compound	case	theory	remark	Fermi contact term for ⁶⁹Ga [MHz]	⁶⁹Ga anisotropic hyperfine parameter b (A∥ = a + 2b) [MHz]
wurtzite GaN	vacancy-hydrogen pair (Va_Ga–Hᵢ), charge -1, spin 1/2, about C1 symmetry, nucleus: Ga with 4 N at 1.92 to 1.95 Å, 1.94 Å from the atom with the most spin	r²SCAN on HSE06 geometries	the isotropic part lacks core polarization; in a test radical the isotropic part was over 25% off the all-electron value	-97.0	3.15
β-Ga₂O₃	carbon substituting for oxygen (C_O), charge +3, spin 1/2, on the O site with 3 Ga at a mean 1.91 Å, about C1 symmetry, nucleus: Ga with 5 O at 1.90 to 2.01 Å, 3.41 Å from the atom with the most spin	PBEsol on HSE06 geometries	this charge is never the stable one; the isotropic part lacks core polarization	44.8	2.07